Calculated properties

alpha-quartz silicon(IV) oxide, nearest-neighbor F_i–S_O pair, C1 geometry, q = +1
functional: PBEsol at r2SCAN's lattice
bond length F-S (at the defect): 1.631 Å